Simulation summary

According to LAK, xifengite (Fe5Si3) has a density of states within about 0.4 eV of the Fermi energy of 0.671 states/eV per atom, a spin polarization P close to the Fermi level of -61.41 % and a highest spin magnetic moment among all atomic sites of 2.428 Bohr magnetons. In the lab, it shows an ordered moment of 1.05 μB (Mn5Si3 type, for Fe, one of two inequivalent Fe sites). At the r²SCAN-L level, tellurium incorporated on the copper sublattice (Te_Cu) in infinite-layer SrCuO2 (No. 123) (sublattice concentration 1/8) (remark: doubtful: the average over energy may be far from the value at the Fermi level itself, and can even change the other way) shows a density of states within about 0.4 eV of the Fermi energy of 0.155 states/eV per atom. At the r²SCAN+D3(BJ) level, Ta2Mo3S5Se5 (Cm) shows a density of states within about 0.4 eV of the Fermi energy of 0.366 states/eV per atom. According to HSE06, TiPtAl (No. 194) has a density of states within about 0.4 eV of the Fermi energy of 0.509 states/eV per atom. At the r2SCAN level, Pd8Zn2As (No. 71) shows a density of states within about 0.4 eV of the Fermi energy of 0.409 states/eV per atom. At the r2SCAN level, gold incorporated on the cobalt sublattice (Au_Co) in Co2CuSi2 (No. 127) (sublattice concentration 1/12) shows a density of states within about 0.4 eV of the Fermi energy of 0.319 states/eV per atom. At the r2SCAN level, a neutral tin antisite on the germanium site (Sn_Ge) (site 6 of 7) in SnGe13 (No. 44) (supercell of 28 atoms) shows a density of states within about 0.4 eV of the Fermi energy of 0.026 states/eV per atom. According to r²SCAN-L, Cd substituting for In in Pd2InGa (P63/mmc) (1 in 8) has a density of states within about 0.4 eV of the Fermi energy of 0.314 states/eV per atom. According to LDA, Zn substituting for In (next to 2 In and 10 Ir) in Ir5In3 (Cmmm) (16.7% Zn) has a density of states within about 0.4 eV of the Fermi energy of 0.965 states/eV per atom. According to r2SCAN, arsenic incorporated on the silicon sublattice (As_Si) (next to 3 Pd, 1 Si and 5 Ti) in Ti2PdSi2 (No. 12) (sublattice concentration 1/12) has a density of states within about 0.4 eV of the Fermi energy of 0.575 states/eV per atom. According to r2SCAN, manganese incorporated on the cobalt sublattice (Mn_Co) (3-fold site) in Co2AgAl4 (No. 160) (sublattice concentration 1/8) has a density of states within about 0.4 eV of the Fermi energy of 0.478 states/eV per atom, a spin polarization P close to the Fermi level of -32.19 %, a net spin magnetic moment per cell of 11.06 Bohr magnetons and a highest spin magnetic moment among all atomic sites of 3.655 Bohr magnetons. At the optB88-vdW level, Ag8Sn3 (C2/m) shows a density of states within about 0.4 eV of the Fermi energy of 0.307 states/eV per atom.